Computed values

Within r²SCAN, HfTa4Fe5 [P4/mmm] is found to have a nearest-neighbour Ta–Fe distance of 2.61 angstrom and a nearest-neighbour Hf–Fe distance of 2.74 angstrom.